Simulation summary

FeCoNi6 in Fm-3m; r2SCAN; bulk modulus B 213 GPa
Ca4BaGe2N6 in C2/m; r2SCAN with the gap of HSE06, with independent particles; film extinction coefficient at 193 nm 1.25; film n at 193 nm 2.29
Cu6AlSi (copper aluminum silicide) in Pmm2; r2SCAN; average volume per atom 11.8 Å^3/atom
Au2SnGe in Pmmn; r2SCAN; theoretical density 11.41 g cm⁻³; energy relative to the most stable decomposition products 63 meV per atom; cohesion energy 3.47 eV/atom; electronic density of states at the Fermi level N(E_F) 0.33 per eV per atom
BeAl4S7 (beryllium aluminum sulfide) in Cc; r2SCAN; net spin moment 0.00 μB per atom
zavaritskite (bismuth oxyfluoride); r2SCAN; net spin moment 0.00 μB per atom
CdInAsS in R3m; strained cells' levels (r2SCAN, without spin-orbit coupling); electron deformation potential 5.1 eV
VS2 in I-42d; r2SCAN; theoretical density 2.64 g cm⁻³; energy relative to the most stable decomposition products 250 meV per atom; cohesion energy 4.33 eV/atom
B2 LuIr in Pm-3m; r2SCAN; net spin moment 0.00 μB per atom
P2S3 in P2/c; HSE06; calculated E_gap 2.82 eV
Tl2Ti2O7 in P212121; r2SCAN; highest Γ-point phonon frequency without LO–TO splitting 801 cm-1
PdCs6Ge2S8 in P-1; rev-vdW-DF2; average volume per atom 32.7 Å^3/atom
Ga2Fe6CuGe2Te6 in P-3m1; r2SCAN; average volume per atom 21.8 Å^3/atom
Na2In3ZrTe6 (sodium indium zirconium telluride) in R-3m; r2SCAN+rVV10 (remark: the magnetic order is undecided); net spin moment 0.07 μB per atom
CuPt2GaO6 (copper platinum gallium oxide) in C2/m; r2SCAN+U; calculated E_gap 1.87 eV
Pt3NiGe4Te4(10-11) slab in R3, no spin; r2SCAN+rVV10; γ_surf 0.97 J m-2